DFT results

GW (G₀W₀@HSE06) gives PdAg2Br6 (P-31m) a calculated smallest direct gap of 1.210 eV.
HISS+SOC predicts that ordered Si1.5Ge1.5N4 (R-3m) has a calculated smallest direct gap of 5.056 eV, a hole mass (harmonic mean over directions) of 0.747 m_e, a shear modulus (Hill average) of 242.2 GPa, a Young's modulus (Hill average) of 579.9 GPa, an elastic constant C11 of 691.9 GPa and an elastic constant C12 of 157.2 GPa.
HSE12s predicts that MgCdPbZnSe4 (I-4) (uniaxially strained by +1% along [110]) has a calculated smallest direct gap of 2.807 eV.
evGW0@r2SCAN predicts that SrCaNBr (P63mc) has a calculated smallest direct gap of 3.647 eV.
HSEsol predicts that ordered Hf0.5Zr0.5RhAs (R3m) (keeping the HfZrRh2Sb2 lattice) has a calculated smallest direct gap of 0.606 eV.
HISS predicts that Cd2Si2P3Bi (C2) has a calculated smallest direct gap of 1.460 eV.
LDA predicts that iodine(V) fluoride (Cmc21) has a calculated smallest direct gap of 4.730 eV.
DD-r2SCANH+SOC predicts that ordered GaP0.6As0.4 (Cm) (under 3 GPa pressure) has a calculated smallest direct gap of 2.482 eV. Experiment gives GaP0.6As0.4 (alloy, F-43m) a smallest direct gap of 2.16 eV (polycrystal, 1e+17 carriers per cm³, 300 K, electroreflectance).
HISS gives YCd2SbO6 (R3) a calculated smallest direct gap of 4.466 eV.
RS-DDH gives strontium pyrotantalate (Cmcm) a calculated smallest direct gap of 5.169 eV. In the lab, it shows a band gap of 4.6 eV (powder).
GGA-PBEsol gives Sr2LiO2Br (R-3m) a calculated smallest direct gap of 3.332 eV.
evGW0@r2SCAN gives ordered Cd0.25Hg0.5Zn0.25Te (P-4m2) (ε_biax = +1% in the (110) plane) a calculated smallest direct gap of 0.676 eV.
HSE06+D3 gives YSeI (Pmmn) (keeping the YSI lattice) a calculated smallest direct gap of 3.020 eV.
r2SCAN+D3(BJ)-ATM predicts that CsNaCdO2 (C2/m) has a calculated smallest direct gap of 1.707 eV.
sX-LDA gives CdLuAsS (R3m) a calculated smallest direct gap of 1.748 eV.
HSE gives ordered Mg0.75Zn0.25O (Cmmm) (ε_biax = -2% in the (001) plane) a calculated smallest direct gap of 5.556 eV.